First-principles data

C15 Zn2Zr (space group Fd-3m, no. 227), neutral zinc antisite on the zirconium site (ZnZr), 24-atom cell, Zn-rich
functional: PET-MAD-S 1.6 (machine-learned potential)
formation energy: -0.45 eV

WTaTe4 (space group P-6m2, no. 187), neutral tantalum antisite on the tungsten site (TaW), 24-atom cell, from the pure elements
functional: MACE-MPA-0 (machine-learned potential)
remark: doubtful: it includes the strain energy of another functional's geometry
formation energy: -0.65 eV

ZrBaTe6 (space group Amm2, no. 38), neutral zirconium self-interstitial (Zr_i), 32-atom cell, from the pure elements
functional: PBE+D3(BJ)
formation energy: -0.55 eV

Hg3Mg2STe4 (space group Cm, no. 8), neutral sulfur antisite on the tellurium site (STe) (site 2 of 4), 30-atom cell, from the pure elements
functional: DFT-PBE
formation energy: -0.10 eV

SnHfS4 (space group Imma, no. 74), neutral hafnium antisite on the tin site (HfSn), 24-atom cell, from the pure elements
functional: PET-OMat-S+D3(BJ) (machine-learned potential)
formation energy: -3.60 eV

BiSnSbSe4 (space group R3m, no. 160), neutral missing antimony atom (VSb), 28-atom cell, from the pure elements
functional: SevenNet-l3i5 (machine-learned potential)
remark: doubtful: it includes the strain energy of another functional's geometry
formation energy: 0.56 eV

RuIr (space group P4/mmm), neutral Ir vacancy, 32-atom cell, Ir-rich
functional: MACE-MPA-0 (machine-learned potential)
formation energy: 2.77 eV

breithauptite (nickel antimonide), neutral missing antimony atom (VSb), 48-atom cell, Sb-rich
functional: DFT-PBEsol
remark: doubtful: it includes the strain energy of another functional's geometry
formation energy: 2.60 eV

AlGaN2 (space group P3m1, no. 156), neutral aluminum self-interstitial (Al_i), 36-atom cell, from the pure elements
functional: DFT-PBE
formation energy: 7.17 eV

AlAs (space group Pa-3), neutral As-on-Al antisite, 32-atom cell, Al-rich
functional: SevenNet-0 (machine-learned potential)
formation energy: 1.48 eV

AlGaNAs (space group P3m1, no. 156), neutral arsenic antisite on the gallium site (AsGa) (4-fold site), 32-atom cell, from the pure elements
functional: PET-OMat-S (machine-learned potential)
formation energy: 1.16 eV

rock-salt lithium chloride, neutral missing chlorine atom (VCl), 54-atom cell, Li-rich
functional: DFT-PBEsol
remark: doubtful: it includes the strain energy of another functional's geometry
formation energy: 0.88 eV

Sn3SiO8 (space group C2/m, no. 12), neutral missing tin atom (VSn) (site 2 of 2), 36-atom cell, from the pure elements
functional: DFT (r2SCAN)
remark: doubtful: it includes the strain energy of another functional's geometry
formation energy: 11.81 eV

Zn2Sn3O8 (space group P63mc), neutral Zn vacancy (4-fold site), 26-atom cell, from the pure elements
functional: RPBE
remark: doubtful: it includes the strain energy of another functional's geometry
formation energy: 5.48 eV

BPS4 (space group I222), neutral P-on-S antisite, under +2.4% of biaxial strain in the (001) plane, 36-atom cell, from the pure elements
functional: DFT (LDA)
remark: doubtful: it includes the strain energy of another functional's geometry
formation energy: 1.93 eV

TiNi5 (space group F-43m), neutral Ti vacancy, 24-atom cell, Ni-rich
functional: PET-OMat-S (machine-learned potential)
formation energy: 3.27 eV

MoWN2 (space group P63/mmc, no. 194), neutral missing tungsten atom (VW), 32-atom cell, from the pure elements
functional: DFT-PBEsol
formation energy: 0.63 eV

Re2Na2AsP (space group P4mm, no. 99), neutral missing sodium atom (VNa) (next to 1 As, 4 Na, 4 P and 4 Re), under +3% of biaxial strain in the (001) plane, 24-atom cell, from the pure elements
functional: PET-OMAD-S (machine-learned potential)
formation energy: 1.01 eV

Al3Cu3AgPt5 (space group P2/m, no. 10), neutral silver antisite on the copper site (AgCu) (next to 2 Ag, 4 Al and 6 Pt), 24-atom cell, from the pure elements
functional: DFT-PBEsol
formation energy: 0.55 eV

L10 PtPd, neutral missing platinum atom (VPt), 32-atom cell, Pd-rich
functional: MACE-MPA-0 (machine-learned potential)
formation energy: 1.25 eV

aluminum antimonide (space group P3m1, no. 156), neutral missing aluminum atom (VAl), under +2.25% of biaxial strain in the (0001) plane, 36-atom cell, Sb-rich
functional: DFT-PBE
remark: doubtful: it includes the strain energy of another functional's geometry
formation energy: 1.99 eV

Zn3CdS2Se2 (space group Cmm2, no. 35), neutral missing sulfur atom (VS), 32-atom cell, from the pure elements
functional: RPBE
remark: doubtful: it includes the strain energy of another functional's geometry
formation energy: 2.32 eV

ScIn2AlO6 (space group R3), neutral In vacancy (site 2 of 2), 40-atom cell, from the pure elements
functional: revPBE
remark: doubtful: it includes the strain energy of another functional's geometry
formation energy: 7.34 eV

PbGe (space group F-43m, no. 216), neutral hydrogen in an interstitial position (H_i), 32-atom cell, Ge-rich
functional: DFT (r2SCAN)
remark: doubtful: it includes the strain energy of another functional's geometry
formation energy: 0.77 eV

Nb2Se3 (space group P-1), neutral Se vacancy (3-fold site), 30-atom cell, Se-rich
functional: DFT-PBE
formation energy: 2.92 eV

strontium digallide (space group P6/mmm, no. 191), neutral missing gallium atom (VGa), 24-atom cell, Ga-rich
functional: DFT-PBEsol
remark: doubtful
formation energy: 1.55 eV

Zn2Cd3MgO6 (space group P3m1, no. 156), neutral missing oxygen atom (VO) (site 3 of 6), 36-atom cell, from the pure elements
functional: DFT-PBE
formation energy: 3.19 eV

chalcopyrite silver indium selenide, neutral indium antisite on the silver site (InAg), 32-atom cell, from the pure elements
functional: DFT (r2SCAN)
formation energy: 0.87 eV

SnGeSb2Te5 (space group Cm, no. 8), neutral missing antimony atom (VSb) (site 1 of 2), 36-atom cell, from the pure elements
functional: r2SCAN+SOC
remark: doubtful: it includes the strain energy of another functional's geometry
formation energy: 0.80 eV

Ge3Sn3N8 (space group C2, no. 5), neutral missing nitrogen atom (VN) (site 2 of 4), 28-atom cell, from the pure elements
functional: DFT (r2SCAN)
remark: doubtful: it includes the strain energy of another functional's geometry
formation energy: 1.47 eV

Ni7IrGe2Si6 (space group Pm, no. 6), neutral silicon self-interstitial (Si_i), 32-atom cell, from the pure elements
functional: DFT (r2SCAN)
remark: doubtful: it includes the strain energy of another functional's geometry
formation energy: 2.31 eV

MoW3Si8 (space group Pmmm, no. 47), neutral missing tungsten atom (VW) (site 2 of 2), 24-atom cell, from the pure elements
functional: PET-OMAD-S (machine-learned potential)
formation energy: 3.52 eV